Calculated properties

formula, symmetry, case, functional, E(ε) − E(0) [meV/atom], mean biaxial stress (tension positive) [GPa]
AlW4Nb2Ta, P4/mmm, "biaxial ε∥ = +1.2%, (110) plane", PET-MAD-S 1.6 (machine-learned potential), 4.395, 3.452
Ti2LaNaO6, P4/mmm, "biaxial ε∥ = +2%, (110) plane", r²SCAN, 10.06, 6.962
fluorite-type CoSi2, Fm-3m, "-1.5% biaxial strain in the (111) plane, other dimensions held", GFN1-xTB (tight binding), 7.476, -6.285
Ti3WO8, C222, "ε_biax = +3% in the (010) plane, all other strains zero", SevenNet-l3i5 (machine-learned potential), 26.64, 10.78